1. NbVPd2 intermetallic (space group P4/mmm): DFT (r2SCAN) unscreened plasma energy of free electrons 4.62 eV, least unscreened plasma energy over polarisations 4.36 eV, lowest plasmon 8.76 eV, plasmonic quality −ε1/ε2 at 633 nm 0.34, sunlight absorbed by an opaque piece 35 %, daylight through a 10 nm film 21 %
2. RbHg2F5 (space group Cmcm): r2SCAN shifted to the HSE06 gap onset of direct absorption at 1 per μm 3.68 eV, computed onset above band gap 0.61 eV, onset of direct absorption at 10 per μm 4.81 eV, direct absorption at 589 nm 0.00 per μm, efficiency of an ideal solar cell 0.5 μm thick by direct absorption 0.8 %
3. VRh2Ir (space group Ama2): DFT (r2SCAN) reflectance (450 nm) 72 %, reflectance (550 nm) 72 %, reflectance (633 nm) 69 %, reflectance (650 nm) 68 %
4. FeAmI6 (space group C2/m): r2SCAN+U+rVV10 electrons per atom (filled shells, Fe 3d) 6.3, band centre from the Fermi level (filled shells, Fe 3d) -4.59 eV, electrons per atom (filled shells, Am 6d) 2.3, electrons per atom (filled shells, Am 5f) 6.4, band centre from the Fermi level (filled shells, Am 5f) -1.13 eV, electrons per atom (filled shells, I 5p) 5.2